Simulation summary

rhombohedral SiGe4 (space group R-3m, No. 166), biaxially strained by +1% in the (11-20) plane / PBEsol / elastic strain energy 2.122 meV/atom / ⟨σ∥⟩ (tension positive) 1.639 GPa
tetragonal NiPd3Fe4 (space group I4/mmm, No. 139), (001) biaxial strain, ε∥ = +1.6%, ε⊥ = 0 / EAM (force field) / elastic strain energy 6.757 meV/atom / ⟨σ∥⟩ (tension positive) 5.062 GPa
tetragonal CoV5Si2 (space group P-4m2, No. 115), uniaxial strain ε = +2.4% along [110] / MACE-MPA-0 (machine-learned potential) / elastic strain energy 5.363 meV/atom / uniaxial normal stress (compression negative) 5.753 GPa
rhombohedral Al2Hf5N3 (space group R-3m, No. 166), +1% strain along [11-20], no Poisson relaxation / PET-MAD-S 1.6 (machine-learned potential) / elastic strain energy 1.357 meV/atom / uniaxial normal stress (compression negative) 2.938 GPa